Calculated properties

the reaction SiCl2* → SiCl* + Cl* on Ni/Si-terminated NiSi(111) precovered with 3.5 Cl per nm², 1.16 nm² cell / harmonic transition-state theory on optB88-vdW//rev-vdW-DF2 (remark: the same calculation in rev-vdW-DF2 missed its lab check on clean surfaces' barriers; the saddle has no imaginary mode on a rigid slab; the surface itself rearranges) / log10 of the forward rate constant in s⁻¹ (200 °C) 9.4 / log10 of the forward rate constant in s⁻¹ (300 °C) 9.9 / log10 of the forward rate constant in s⁻¹ (400 °C) 10.3 / log10 of the backward rate constant in s⁻¹ (300 °C, per site at unit coverages) 4.8
reaction NiCp(NO)* → Ni(NO)* + (Cp)* on Ni-terminated δ-Ni2Si(100) (axes b < a < c) precovered with 13.4 Si per nm², 1.05 nm² cell / harmonic transition-state theory on r2SCAN+rVV10//rev-vdW-DF2 (remark: the same calculation in rev-vdW-DF2 missed its lab check on clean surfaces' barriers; an adsorbed state may be short-lived; the barrier may be too high, as the path starts above the reactants' lowest state; the surface itself rearranges; DFT didn't follow the whole path; may be too fast, as any rise to the separated fragments isn't counted) / log10 of the forward rate constant in s⁻¹ (200 °C) -4.5 / log10 of the forward rate constant in s⁻¹ (300 °C) -1.4 / log10 of the forward rate constant in s⁻¹ (400 °C) 0.8
the reaction Al(N(CH3)2)3* → Al(N(CH3)2)2* + N(CH3)2* on Al-terminated θ-CuAl2(001) precovered with 15.9 Al per nm², 1.83 nm² cell / harmonic transition-state theory on RPBE//rev-vdW-DF2 (remark: an adsorbed state may be short-lived; the surface itself rearranges; may be too fast, as any rise to the separated fragments isn't counted) / log10 of the forward rate constant in s⁻¹ (200 °C) 9.0 / log10 of the forward rate constant in s⁻¹ (300 °C) 9.8 / log10 of the forward rate constant in s⁻¹ (400 °C) 10.3
the reaction COH* → OH* + C* on Ir(100) / harmonic transition-state theory on r2SCAN+rVV10//rev-vdW-DF2 (remark: the same calculation in rev-vdW-DF2 missed its lab check on barriers) / log10 of the forward rate constant in s⁻¹ (200 °C) -2.3 / log10 of the forward rate constant in s⁻¹ (300 °C) 0.2 / log10 of the forward rate constant in s⁻¹ (400 °C) 2.0 / log10 of the backward rate constant in s⁻¹ (300 °C, per site at unit coverages) -1.8
the reaction Cu(hfac)* → Cu* + hfac* on Al/Cu-terminated η2-CuAl(001) (axes b < c < a), hfac: hexafluoroacetylacetonate / harmonic transition-state theory on optB88-vdW//rev-vdW-DF2 (remark: the same calculation in rev-vdW-DF2 missed its lab check on barriers) / log10 of the forward rate constant in s⁻¹ (200 °C) 4.7 / log10 of the forward rate constant in s⁻¹ (300 °C) 6.1 / log10 of the forward rate constant in s⁻¹ (400 °C) 7.1 / log10 of the backward rate constant in s⁻¹ (300 °C, per site at unit coverages) 6.3
reaction Rh(C2H4)2(acac)* → Rh(C2H4)(acac)* + C2H4* on Rh(211) precovered with 11.2 B per nm², 1.78 nm² cell, acac: acetylacetonate / harmonic transition-state theory on rev-vdW-DF2 (remark: this method missed its lab check on clean surfaces' barriers; DFT didn't follow the whole path; may be too fast, as any rise to the separated fragments isn't counted) / log10 of the forward rate constant in s⁻¹ (200 °C) 12.3 / log10 of the forward rate constant in s⁻¹ (300 °C) 12.5 / log10 of the forward rate constant in s⁻¹ (400 °C) 12.7 / log10 of the reaction probability per collision from the gas (300 °C) 0.0
splitting of surface-bound N2O into surface-bound N2 and one O adatom on Mo(110) with C6H5C2H5 preadsorbed at an areal density of 1.7 nm⁻², 1.75 nm² cell, PhEt: ethylbenzene / harmonic transition-state theory on r2SCAN+rVV10//rev-vdW-DF2 (remark: the same calculation in rev-vdW-DF2 missed its lab check on clean surfaces' barriers; it may split as it lands; the layer rearranges into a higher form than its reference, and a lower one may exist; the search may have missed a lower arrangement of the layer; no saddle was found on the path) / log10 of the forward rate constant in s⁻¹ (200 °C) 11.9 / log10 of the forward rate constant in s⁻¹ (300 °C) 12.2 / log10 of the forward rate constant in s⁻¹ (400 °C) 12.4
H2* → 2 H* over diene-covered Ru(10-15) at a dmbd density of 1.8 nm⁻², 1.69 nm² cell, dmbd: 2,3-dimethylbutadiene / harmonic transition-state theory on rev-vdW-DF2 (remark: this method missed its lab check on clean surfaces' barriers; an adsorbed state may be short-lived; it may split as it lands; no saddle was found on the path) / log10 of the forward rate constant in s⁻¹ (200 °C) 13.0 / log10 of the forward rate constant in s⁻¹ (300 °C) 13.1 / log10 of the forward rate constant in s⁻¹ (400 °C) 13.1